InGaSSe [#160]
functional: PBE+D3(BJ)
calculated band gap: 0.75 eV

ScInN2 [P4/mmm], (110) surface, 6.9 Å film
functional: HSE06
ionization energy: 4.11 eV